| compound | case | theory | remark | ¹⁷O quadrupolar coupling constant C_Q [MHz] | EFG asymmetry parameter η |
|---|---|---|---|---|---|
| amorphous In-Ga oxide (In:Ga = 2:1) | O atom (bonded to 4 In; to 3 In without the defect; 2.77 Å from the defect) at interstitial H (charge -1; as H on metal; nearest metals In at 1.9 Å, Ga at 2.4 Å, In at 2.6 Å, Ga at 2.9 Å and In at 3.0 Å) | r2SCAN | such values missed their lab check; a learned potential made the glass; usually not the lowest form at this charge; the sign means little, as η is near 1 | -2.82 | 0.92 |